Relaxed structures from a DFT study of Si on W's site beside a vacancy of S in free-standing monolayer 2H-WS2

They can include metastable forms and reference structures, such as a clean host or a free molecule. Learned potentials proposed many of the starting structures, and made any amorphous part.

A slab (S71SiW35, charge +1, net moment 1 μB), relaxed in HSE06:
107
Lattice="18.9535 0 0 -9.4768 16.4142 0 0 0 19" pbc="T T F"
S 6.329 1.837 7.949
S 12.624 1.837 7.949
S 3.177 1.854 7.935
S 15.776 1.854 7.935
S -1.608 4.579 7.927
S 1.608 4.579 7.927
S -3.166 7.313 7.946
S 3.166 7.313 7.946
S 6.319 7.292 7.949
S 9.477 7.284 7.949
S 12.634 7.292 7.949
S -4.732 10.023 7.94
S -1.576 10.031 7.943
S 1.576 10.031 7.943
S 4.732 10.023 7.94
S 7.888 10.001 7.937
S 11.065 10.001 7.937
S -6.299 12.731 7.913
S 6.299 12.731 7.913
S 9.477 12.691 7.898
S -3.152 12.762 7.94
S 0 12.766 7.942
S 3.152 12.762 7.94
S -7.841 15.49 7.895
S -4.704 15.496 7.925
S -1.572 15.505 7.943
S 1.572 15.505 7.943
S 4.703 15.496 7.925
S 7.841 15.49 7.896
S 9.477 1.827 7.95
S 4.75 4.582 7.96
S 7.901 4.561 7.954
S 11.052 4.561 7.954
S 14.203 4.582 7.96
S 0 7.288 7.958
S 0 1.433 9.183
Si 9.477 15.66 9.391
W 3.22 0.016 9.473
W 6.328 0 9.501
W 9.477 0.001 9.506
W 12.626 0 9.501
W 15.733 0.016 9.473
W 4.753 2.75 9.51
W 7.903 2.739 9.512
W 11.05 2.739 9.512
W 14.2 2.75 9.51
W 1.686 2.86 9.517
W 17.267 2.86 9.517
W -3.171 5.51 9.519
W 0 5.452 9.509
W 3.171 5.51 9.519
W 6.327 5.479 9.515
W 9.477 5.47 9.514
W 12.626 5.479 9.515
W -4.742 8.213 9.509
W -1.585 8.214 9.507
W 1.585 8.214 9.507
W 4.742 8.213 9.509
W 7.897 8.196 9.507
W 11.056 8.196 9.507
W -6.31 10.929 9.495
W -3.157 10.94 9.501
W 0 10.945 9.503
W 3.157 10.94 9.501
W 6.31 10.929 9.495
W 9.477 10.905 9.489
W 7.89 13.59 9.465
W 11.063 13.59 9.465
W -4.742 13.672 9.489
W -1.577 13.68 9.5
W 1.577 13.68 9.501
W 4.742 13.672 9.489
S 9.477 12.719 11.047
S -7.906 15.538 10.973
S 7.906 15.538 10.973
S 3.166 1.821 11.063
S 6.326 1.825 11.067
S 9.477 1.821 11.071
S 12.627 1.825 11.067
S 15.787 1.821 11.063
S -1.593 4.594 11.105
S 1.593 4.594 11.105
S 4.75 4.576 11.071
S 7.902 4.56 11.075
S 11.052 4.56 11.075
S 14.203 4.576 11.071
S -3.166 7.323 11.077
S 0 7.292 11.057
S 3.165 7.323 11.077
S 6.321 7.3 11.072
S 9.477 7.292 11.071
S 12.633 7.3 11.072
S -4.737 10.035 11.064
S -1.578 10.037 11.064
S 1.578 10.037 11.064
S 4.737 10.035 11.064
S 7.893 10.018 11.058
S 11.06 10.018 11.058
S -6.319 12.754 11.054
S -3.162 12.768 11.053
S 0 12.768 11.061
S 3.162 12.768 11.053
S 6.319 12.754 11.054
S -4.729 15.495 11.051
S -1.578 15.501 11.063
S 1.578 15.501 11.063
S 4.728 15.495 11.051

A slab (S71SiW35), relaxed in HSE06:
107
Lattice="18.9535 0 0 -9.4768 16.4142 0 0 0 19" pbc="T T F"
S 3.213 1.869 7.93
S 15.74 1.869 7.93
S -6.294 12.739 7.922
S 6.294 12.739 7.922
S 9.477 12.715 7.913
S -7.832 15.5 7.89
S -4.698 15.502 7.935
S 4.698 15.502 7.936
S 7.831 15.499 7.889
S 6.342 1.836 7.961
S 9.477 1.83 7.965
S 12.612 1.836 7.962
S -1.613 4.554 7.956
S 1.612 4.554 7.956
S 4.754 4.587 7.98
S 7.903 4.569 7.97
S 11.051 4.569 7.97
S 14.199 4.587 7.98
S -3.164 7.305 7.965
S 0 7.272 7.979
S 3.163 7.305 7.964
S 6.32 7.299 7.968
S 9.477 7.296 7.967
S 12.634 7.299 7.968
S -4.731 10.024 7.958
S -1.575 10.022 7.96
S 1.575 10.022 7.96
S 4.731 10.024 7.958
S 7.889 10.015 7.952
S 11.065 10.015 7.952
S -3.149 12.76 7.953
S 0 12.761 7.956
S 3.148 12.76 7.953
S -1.568 15.502 7.954
S 1.567 15.502 7.954
S 0 1.488 8.978
Si 9.476 15.718 9.36
W 9.477 -0.001 9.52
W 3.231 0.053 9.476
W 15.723 0.053 9.476
W 4.771 2.75 9.526
W 7.907 2.743 9.527
W 11.046 2.743 9.527
W 14.182 2.75 9.526
W 1.728 2.802 9.532
W 17.225 2.802 9.533
W 0 5.434 9.528
W -3.167 5.504 9.539
W 3.167 5.504 9.539
W 6.331 5.486 9.533
W 9.477 5.478 9.53
W 12.622 5.486 9.533
W -4.739 8.213 9.526
W -1.584 8.205 9.525
W 1.584 8.205 9.525
W 4.739 8.213 9.526
W 7.897 8.209 9.523
W 11.057 8.209 9.523
W -6.31 10.941 9.509
W -3.154 10.94 9.515
W 0 10.939 9.517
W 3.154 10.94 9.515
W 6.31 10.941 9.509
W 9.477 10.924 9.501
W 7.878 13.617 9.469
W 11.075 13.617 9.469
W -4.739 13.675 9.498
W -1.575 13.678 9.513
W 1.575 13.678 9.513
W 4.739 13.675 9.498
W -3.14 16.411 9.512
W 3.14 16.411 9.512
S -7.927 15.576 10.95
S 9.477 12.752 11.046
S 7.926 15.575 10.951
S 3.205 1.82 11.09
S 6.34 1.822 11.082
S 9.477 1.822 11.084
S 12.614 1.822 11.082
S 15.748 1.82 11.09
S -1.594 4.565 11.111
S 1.594 4.565 11.111
S 4.756 4.578 11.086
S 7.904 4.565 11.091
S 11.049 4.565 11.091
S 14.197 4.578 11.086
S -3.163 7.317 11.095
S 0 7.277 11.072
S 3.163 7.317 11.095
S 6.322 7.308 11.088
S 9.477 7.304 11.085
S 12.631 7.308 11.088
S -4.737 10.041 11.077
S -1.577 10.032 11.079
S 1.577 10.032 11.078
S 4.737 10.041 11.077
S 7.895 10.036 11.071
S 11.058 10.036 11.071
S -6.319 12.772 11.063
S -3.162 12.77 11.065
S 0 12.765 11.073
S 3.162 12.77 11.065
S 6.319 12.771 11.063
S -4.732 15.502 11.056
S -1.575 15.498 11.077
S 1.575 15.498 11.077
S 4.732 15.502 11.056

A slab (S71SiW35, charge -1, net moment 1 μB), relaxed in HSE06:
107
Lattice="18.9535 0 0 -9.4768 16.4142 0 0 0 19" pbc="T T F"
S 3.249 1.825 7.903
S 6.358 1.818 7.935
S 9.477 1.817 7.938
S 12.595 1.818 7.934
S 15.705 1.826 7.902
S -1.608 4.554 7.918
S 1.608 4.553 7.919
S 7.905 4.565 7.938
S 11.047 4.565 7.938
S -3.165 7.31 7.931
S 3.165 7.31 7.932
S 6.322 7.303 7.939
S 9.476 7.302 7.94
S 12.631 7.304 7.938
S -4.736 10.032 7.939
S -1.575 10.019 7.938
S 1.575 10.019 7.938
S 4.735 10.032 7.939
S 7.893 10.031 7.939
S 11.06 10.031 7.939
S 9.477 12.748 7.934
S -6.307 12.76 7.927
S -3.152 12.756 7.94
S 0 12.753 7.939
S 3.152 12.756 7.94
S 6.307 12.76 7.927
S -4.703 15.492 7.938
S -1.567 15.489 7.935
S 1.567 15.489 7.934
S 4.703 15.492 7.937
S 4.759 4.577 7.952
S 14.194 4.577 7.951
S 0 7.259 7.959
S -7.877 15.555 7.969
S 7.877 15.555 7.968
W 3.249 0.049 9.499
W 15.704 0.05 9.498
S 0.001 1.531 9.496
W 4.798 2.732 9.5
W 7.914 2.737 9.498
W 11.039 2.737 9.497
W 14.156 2.733 9.498
W 1.82 2.803 9.503
W 17.135 2.802 9.501
W 0 5.416 9.501
W -3.169 5.509 9.499
W 3.168 5.509 9.5
W 6.335 5.484 9.499
W 9.476 5.478 9.497
W 12.617 5.484 9.498
W -4.74 8.213 9.497
W -1.587 8.2 9.498
W 1.586 8.2 9.499
W 4.74 8.213 9.498
W 7.897 8.213 9.497
W 11.056 8.213 9.497
W -6.311 10.946 9.497
W -3.152 10.934 9.497
W 0 10.93 9.498
W 3.152 10.934 9.498
W 6.311 10.946 9.497
W 9.477 10.933 9.497
W 7.875 13.632 9.497
W 11.078 13.632 9.497
W -4.733 13.667 9.497
W -1.573 13.669 9.497
W 1.573 13.669 9.497
W 4.733 13.667 9.497
Si 9.476 15.752 9.498
W -3.128 16.402 9.498
W 0 16.403 9.497
W 3.128 16.402 9.497
S 4.76 4.577 11.047
S 14.193 4.578 11.046
S 0 7.261 11.04
S -7.878 15.554 11.028
S 7.878 15.554 11.027
S 3.252 1.823 11.098
S 6.36 1.817 11.062
S 9.477 1.817 11.057
S 12.594 1.817 11.061
S 15.703 1.824 11.096
S -1.61 4.555 11.082
S 1.609 4.555 11.084
S 7.906 4.565 11.057
S 11.047 4.565 11.057
S -3.166 7.311 11.065
S 3.165 7.311 11.067
S 6.323 7.304 11.057
S 9.477 7.302 11.055
S 12.63 7.304 11.056
S -4.736 10.033 11.056
S -1.576 10.02 11.057
S 1.575 10.02 11.058
S 4.736 10.033 11.056
S 7.894 10.031 11.056
S 11.06 10.031 11.055
S 9.477 12.748 11.06
S -6.308 12.76 11.067
S -3.152 12.756 11.054
S 0 12.753 11.056
S 3.152 12.756 11.054
S 6.307 12.76 11.067
S -4.702 15.49 11.058
S -1.567 15.488 11.06
S 1.567 15.488 11.06
S 4.703 15.491 11.058

A slab (S71SiW35, charge +2), relaxed in rev-vdW-DF2:
107
Lattice="19.0394 0 0 -9.5197 16.4886 0 0 0 19" pbc="T T F"
S 6.342 1.845 7.925
S 9.52 1.835 7.922
S 12.698 1.845 7.925
S 3.135 1.853 7.94
S 15.905 1.853 7.941
S -1.602 4.634 7.88
S 1.602 4.634 7.88
S 4.77 4.598 7.925
S 7.936 4.579 7.923
S 11.104 4.578 7.923
S 14.27 4.598 7.925
S 0 7.341 7.931
S 6.35 7.325 7.921
S 9.52 7.314 7.921
S 12.69 7.325 7.921
S -3.184 7.357 7.921
S 3.184 7.357 7.921
S 7.926 10.045 7.921
S 11.113 10.045 7.921
S -4.757 10.073 7.92
S -1.586 10.088 7.923
S 1.586 10.088 7.923
S 4.757 10.073 7.92
S 9.52 12.744 7.902
S -6.335 12.789 7.911
S -3.172 12.825 7.926
S 0 12.831 7.923
S 3.172 12.825 7.927
S 6.335 12.789 7.912
S -7.897 15.564 7.934
S -4.739 15.566 7.918
S -1.585 15.579 7.924
S 1.585 15.579 7.925
S 4.739 15.566 7.918
S 7.898 15.564 7.934
W 6.348 0.007 9.5
W 9.52 0.007 9.501
W 12.692 0.006 9.501
S 0 1.386 9.493
W 4.754 2.767 9.5
W 7.935 2.75 9.501
W 11.105 2.75 9.502
W 14.285 2.766 9.5
W -1.621 2.938 9.499
W 1.621 2.939 9.499
W -3.19 5.535 9.501
W 0 5.491 9.5
W 3.19 5.535 9.501
W 6.353 5.501 9.502
W 9.52 5.491 9.502
W 12.686 5.501 9.502
W 7.935 8.225 9.502
W 11.105 8.225 9.502
W -1.594 8.262 9.502
W 1.593 8.262 9.501
W 4.768 8.251 9.502
W 14.271 8.251 9.502
W 9.52 10.941 9.501
W -3.175 10.992 9.502
W 0 11.001 9.502
W 3.175 10.992 9.502
W 6.34 10.97 9.501
W 12.7 10.97 9.501
W 7.927 13.632 9.5
W 11.113 13.632 9.5
W -4.766 13.733 9.5
W -1.585 13.746 9.501
W 1.585 13.746 9.501
W 4.767 13.733 9.501
Si 9.52 15.673 9.497
W -6.297 16.482 9.499
W 6.297 16.482 9.499
S 6.34 1.845 11.076
S 9.52 1.835 11.08
S 12.699 1.845 11.077
S 3.133 1.853 11.058
S 15.907 1.853 11.058
S -1.602 4.632 11.12
S 1.602 4.632 11.119
S 4.769 4.597 11.077
S 7.935 4.578 11.08
S 11.104 4.578 11.08
S 14.271 4.597 11.077
S 0 7.34 11.071
S 6.349 7.325 11.083
S 9.52 7.314 11.083
S 12.69 7.325 11.083
S -3.184 7.356 11.082
S 3.184 7.356 11.082
S 7.927 10.045 11.081
S 11.113 10.045 11.081
S -4.757 10.073 11.084
S -1.586 10.087 11.081
S 1.586 10.087 11.081
S 4.757 10.073 11.084
S 9.52 12.746 11.098
S -6.336 12.791 11.09
S -3.173 12.826 11.076
S 0 12.832 11.08
S 3.173 12.826 11.076
S 6.336 12.791 11.09
S -7.899 15.566 11.062
S -4.741 15.567 11.082
S -1.586 15.58 11.078
S 1.586 15.579 11.078
S 4.741 15.566 11.082
S 7.9 15.566 11.063

A slab (S71SiW35, charge +1, net moment 1 μB), relaxed in rev-vdW-DF2:
107
Lattice="19.0394 0 0 -9.5197 16.4886 0 0 0 19" pbc="T T F"
S 6.361 1.847 7.94
S 9.52 1.837 7.943
S 12.678 1.847 7.94
S 3.196 1.867 7.924
S 15.843 1.867 7.924
S -1.614 4.596 7.924
S 1.614 4.596 7.924
S 7.937 4.584 7.947
S 11.102 4.584 7.947
S -3.181 7.343 7.941
S 3.181 7.343 7.94
S 6.348 7.326 7.942
S 9.52 7.319 7.941
S 12.691 7.326 7.942
S 7.924 10.049 7.926
S 11.115 10.049 7.926
S -4.753 10.067 7.932
S -1.583 10.073 7.936
S 1.583 10.073 7.936
S 4.753 10.067 7.932
S -6.323 12.788 7.899
S -3.163 12.818 7.93
S 0 12.822 7.934
S 3.163 12.818 7.931
S 6.323 12.788 7.899
S 9.52 12.753 7.88
S -7.862 15.56 7.866
S -4.718 15.566 7.911
S -1.577 15.575 7.934
S 1.577 15.575 7.934
S 4.718 15.566 7.912
S 7.862 15.56 7.866
S 4.772 4.603 7.955
S 14.267 4.603 7.955
S 0 7.317 7.954
S 0 1.463 9.086
Si 9.519 15.738 9.363
W 3.239 0.019 9.473
W 6.358 0.001 9.509
W 9.52 0.002 9.516
W 12.681 0.001 9.509
W 15.8 0.019 9.473
W 4.778 2.76 9.52
W 7.94 2.753 9.522
W 11.099 2.753 9.523
W 14.261 2.759 9.52
W 1.702 2.866 9.529
W 17.337 2.867 9.529
W -3.185 5.533 9.533
W 0 5.47 9.522
W 3.185 5.532 9.533
W 6.358 5.505 9.526
W 9.52 5.497 9.524
W 12.682 5.505 9.526
W -4.764 8.25 9.519
W -1.593 8.249 9.519
W 1.593 8.249 9.519
W 4.764 8.25 9.519
W 7.934 8.237 9.516
W 11.106 8.236 9.516
W -6.339 10.981 9.502
W -3.172 10.989 9.51
W 0 10.992 9.513
W 3.172 10.989 9.51
W 6.339 10.981 9.502
W 9.52 10.96 9.493
W -4.762 13.735 9.494
W -1.583 13.742 9.509
W 1.583 13.741 9.509
W 4.762 13.735 9.494
W 7.922 13.659 9.462
W 11.117 13.659 9.462
S -7.947 15.622 10.976
S 7.947 15.623 10.977
S 3.181 1.827 11.089
S 6.357 1.833 11.094
S 9.52 1.829 11.099
S 12.682 1.833 11.095
S 15.859 1.827 11.089
S -1.599 4.609 11.134
S 1.599 4.608 11.134
S 4.774 4.595 11.098
S 7.938 4.582 11.103
S 11.101 4.582 11.103
S 14.265 4.595 11.099
S 0 7.322 11.084
S 6.351 7.336 11.1
S 9.52 7.329 11.098
S 12.688 7.336 11.1
S -3.181 7.355 11.106
S 3.181 7.355 11.105
S -4.761 10.083 11.09
S -1.586 10.082 11.091
S 1.586 10.082 11.091
S 4.761 10.083 11.09
S 7.931 10.07 11.082
S 11.108 10.07 11.082
S -6.35 12.818 11.074
S -3.177 12.826 11.078
S 0 12.825 11.088
S 3.177 12.826 11.079
S 6.35 12.819 11.074
S 9.52 12.79 11.063
S -4.751 15.566 11.074
S -1.585 15.571 11.09
S 1.585 15.571 11.09
S 4.751 15.566 11.074

A slab (S71SiW35), relaxed in rev-vdW-DF2:
107
Lattice="19.0394 0 0 -9.5197 16.4886 0 0 0 19" pbc="T T F"
S 3.225 1.872 7.917
S 15.815 1.872 7.917
S -1.617 4.576 7.941
S 1.617 4.576 7.94
S -4.752 10.066 7.947
S -1.582 10.066 7.949
S 1.582 10.067 7.949
S 4.752 10.067 7.947
S 7.925 10.058 7.94
S 11.115 10.058 7.939
S -6.318 12.793 7.907
S -3.16 12.814 7.942
S 0 12.817 7.947
S 3.16 12.814 7.942
S 6.318 12.793 7.907
S 9.52 12.774 7.897
S -7.857 15.566 7.868
S -4.713 15.567 7.922
S -1.574 15.57 7.945
S 1.574 15.57 7.946
S 4.713 15.567 7.923
S 7.857 15.567 7.868
S 6.37 1.843 7.952
S 9.52 1.836 7.958
S 12.669 1.843 7.952
S 4.774 4.604 7.97
S 7.938 4.587 7.962
S 11.101 4.587 7.962
S 14.266 4.604 7.971
S -3.178 7.335 7.953
S 0 7.308 7.966
S 3.178 7.335 7.953
S 6.348 7.329 7.957
S 9.52 7.326 7.957
S 12.691 7.329 7.958
S 0 1.501 8.944
Si 9.52 15.78 9.352
W 3.248 0.044 9.477
W 15.792 0.044 9.478
W 1.729 2.818 9.533
W 4.79 2.757 9.532
W 7.942 2.753 9.536
W 11.097 2.753 9.536
W 14.249 2.757 9.532
W 17.311 2.819 9.533
W -3.179 5.526 9.546
W 0 5.46 9.529
W 3.179 5.526 9.545
W 6.359 5.507 9.54
W 9.52 5.501 9.538
W 12.68 5.507 9.54
W -4.761 8.248 9.532
W -1.591 8.241 9.531
W 1.591 8.241 9.531
W 4.761 8.248 9.533
W 7.933 8.244 9.529
W 11.107 8.244 9.529
W -6.338 10.989 9.514
W -3.168 10.987 9.522
W 0 10.986 9.525
W 3.168 10.987 9.522
W 6.338 10.989 9.514
W 9.52 10.973 9.504
W -4.758 13.733 9.503
W -1.582 13.738 9.521
W 1.582 13.738 9.521
W 4.758 13.733 9.504
W 7.907 13.679 9.469
W 11.132 13.679 9.469
W -3.155 16.484 9.52
W 0 16.486 9.529
W 3.155 16.484 9.52
S -7.959 15.644 10.966
S 7.959 15.644 10.966
S 3.208 1.824 11.106
S 6.365 1.828 11.107
S 9.52 1.828 11.11
S 12.674 1.828 11.107
S 15.831 1.824 11.107
S -1.595 4.583 11.132
S 1.595 4.582 11.132
S 4.775 4.593 11.109
S 7.939 4.584 11.116
S 11.1 4.584 11.116
S 14.265 4.594 11.109
S -3.178 7.347 11.118
S 0 7.309 11.093
S 3.178 7.347 11.118
S 6.351 7.339 11.112
S 9.52 7.336 11.109
S 12.689 7.339 11.112
S -4.76 10.084 11.1
S -1.585 10.075 11.103
S 1.585 10.075 11.103
S 4.76 10.084 11.101
S 7.933 10.082 11.093
S 11.107 10.082 11.093
S -6.348 12.828 11.085
S -3.176 12.824 11.089
S 0 12.82 11.099
S 3.176 12.824 11.089
S 6.348 12.828 11.085
S 9.52 12.814 11.062
S -4.753 15.568 11.08
S -1.583 15.566 11.103
S 1.583 15.566 11.103
S 4.753 15.568 11.08

A slab (S71SiW35, charge -1, net moment 1 μB), relaxed in rev-vdW-DF2:
107
Lattice="19.0394 0 0 -9.5197 16.4886 0 0 0 19" pbc="T T F"
S 3.261 1.833 7.884
S 6.388 1.828 7.918
S 9.52 1.827 7.924
S 12.653 1.828 7.92
S 15.779 1.833 7.887
S -1.613 4.576 7.901
S 1.613 4.577 7.899
S 4.78 4.599 7.935
S 7.942 4.588 7.924
S 11.098 4.587 7.925
S 14.259 4.598 7.937
S -3.18 7.345 7.916
S 0 7.298 7.943
S 3.18 7.346 7.915
S 6.351 7.34 7.925
S 9.52 7.338 7.927
S 12.689 7.339 7.925
S -4.757 10.08 7.926
S -1.582 10.067 7.924
S 1.583 10.067 7.924
S 4.757 10.08 7.926
S 7.93 10.081 7.926
S 11.11 10.08 7.926
S -6.333 12.82 7.912
S -3.164 12.815 7.926
S 0 12.812 7.925
S 3.164 12.815 7.927
S 6.333 12.82 7.913
S 9.52 12.813 7.922
S -4.72 15.561 7.921
S -1.573 15.56 7.92
S 1.574 15.561 7.921
S 4.72 15.561 7.923
S -7.905 15.626 7.951
S 7.904 15.626 7.953
W 3.268 0.047 9.499
W 15.771 0.047 9.502
S 0 1.538 9.498
W 4.819 2.744 9.499
W 14.221 2.744 9.502
W 1.828 2.821 9.497
W 7.949 2.752 9.5
W 11.09 2.752 9.502
W 17.212 2.821 9.501
W 0 5.445 9.5
W -3.18 5.537 9.501
W 3.181 5.537 9.499
W 6.364 5.511 9.5
W 9.52 5.505 9.501
W 12.676 5.511 9.502
W -1.594 8.24 9.501
W 1.594 8.24 9.501
W -4.761 8.252 9.502
W 4.761 8.252 9.501
W 7.933 8.253 9.501
W 11.107 8.253 9.502
W -6.339 10.998 9.501
W -3.166 10.986 9.501
W 0 10.982 9.501
W 3.166 10.986 9.502
W 6.339 10.998 9.502
W 9.52 10.987 9.502
W -7.903 13.698 9.501
W -4.751 13.731 9.501
W -1.579 13.733 9.501
W 1.579 13.733 9.502
W 4.751 13.731 9.502
W 7.904 13.698 9.502
Si 9.52 15.814 9.501
W -3.141 16.479 9.5
W 0 16.48 9.501
W 3.142 16.479 9.502
S -7.904 15.627 11.049
S 3.26 1.834 11.113
S 6.386 1.828 11.081
S 9.519 1.828 11.078
S 12.652 1.828 11.083
S 15.78 1.833 11.116
S -1.612 4.576 11.1
S 1.613 4.575 11.098
S 4.78 4.598 11.064
S 7.941 4.587 11.077
S 11.098 4.587 11.078
S 14.26 4.599 11.066
S -3.179 7.345 11.087
S 0 7.297 11.059
S 3.18 7.345 11.086
S 6.351 7.339 11.077
S 9.52 7.338 11.076
S 12.689 7.339 11.078
S -4.757 10.08 11.077
S -1.582 10.067 11.079
S 1.582 10.067 11.079
S 4.757 10.08 11.077
S 7.93 10.08 11.077
S 11.11 10.08 11.077
S -6.333 12.821 11.09
S -3.164 12.816 11.075
S 0 12.812 11.078
S 3.164 12.815 11.076
S 6.333 12.82 11.091
S 9.52 12.813 11.081
S -4.721 15.562 11.079
S -1.574 15.561 11.081
S 1.573 15.561 11.082
S 4.721 15.562 11.081
S 7.905 15.627 11.05

A slab (S71SiW35, charge -2), relaxed in rev-vdW-DF2:
107
Lattice="19.0394 0 0 -9.5197 16.4886 0 0 0 19" pbc="T T F"
S -7.818 15.52 7.835
S 7.819 15.52 7.836
S 3.159 1.892 7.945
S 15.88 1.891 7.947
S -6.311 12.784 7.938
S 6.311 12.784 7.939
S 9.519 12.776 7.92
S -4.7 15.56 7.93
S 4.7 15.56 7.932
S 6.352 1.842 7.989
S 9.52 1.838 8.005
S 12.688 1.841 7.99
S -1.58 4.587 7.978
S 1.58 4.587 7.978
S 4.755 4.6 8.007
S 7.931 4.584 8.013
S 11.109 4.584 8.014
S 14.284 4.6 8.008
S -3.167 7.33 8.006
S 0 7.343 8.004
S 3.167 7.33 8.005
S 6.34 7.325 8.011
S 9.52 7.321 8.011
S 12.699 7.325 8.011
S -4.746 10.063 7.997
S -1.582 10.076 8
S 1.582 10.076 8.001
S 4.746 10.063 7.997
S 7.922 10.054 7.988
S 11.117 10.055 7.988
S -3.154 12.813 7.984
S 0 12.819 7.993
S 3.154 12.813 7.985
S -1.571 15.571 7.986
S 1.571 15.571 7.987
S -0.001 1.559 8.318
Si 9.521 15.966 9.235
W 3.245 0.035 9.465
W 15.796 0.033 9.467
W -1.565 2.807 9.546
W 1.566 2.807 9.546
W 4.747 2.755 9.549
W 9.519 10.984 9.541
W -4.756 13.74 9.531
W 4.756 13.74 9.533
W 7.912 13.695 9.477
W 11.127 13.695 9.476
W -3.165 16.479 9.549
W 7.928 2.746 9.578
W 11.111 2.746 9.578
W 14.292 2.754 9.55
W -3.153 5.503 9.582
W 0 5.5 9.567
W 3.154 5.503 9.581
W 6.341 5.499 9.586
W 9.52 5.494 9.588
W 12.699 5.499 9.587
W -4.751 8.244 9.583
W 4.751 8.244 9.583
W 7.93 8.242 9.579
W 11.11 8.242 9.58
W -1.587 8.253 9.581
W 1.586 8.253 9.581
W -6.335 10.992 9.556
W -3.168 10.993 9.571
W 0 10.996 9.577
W 3.168 10.993 9.571
W 6.335 10.991 9.557
W -1.581 13.743 9.565
W 1.581 13.742 9.566
W 0 16.487 9.571
W 3.165 16.479 9.551
S -8.006 15.698 10.899
S 8.008 15.699 10.899
S 3.103 1.829 11.086
S 6.324 1.825 11.133
S 9.519 1.829 11.15
S 12.715 1.824 11.135
S 15.937 1.828 11.087
S 4.746 4.57 11.146
S 14.293 4.57 11.147
S 0 7.33 11.149
S -4.759 10.087 11.147
S 4.759 10.086 11.148
S 7.934 10.091 11.133
S 11.105 10.092 11.133
S -3.183 12.837 11.13
S 0 12.83 11.147
S 3.182 12.836 11.131
S 6.36 12.85 11.109
S 9.52 12.85 11.078
S -6.36 12.85 11.108
S -4.777 15.578 11.1
S -1.592 15.574 11.14
S 1.592 15.574 11.141
S 4.777 15.577 11.102
S -1.542 4.565 11.165
S 1.543 4.565 11.165
S 7.927 4.575 11.158
S 11.112 4.575 11.159
S -3.164 7.327 11.161
S 3.164 7.327 11.16
S 6.342 7.332 11.158
S 9.52 7.332 11.157
S 12.697 7.332 11.159
S -1.587 10.085 11.154
S 1.587 10.085 11.154
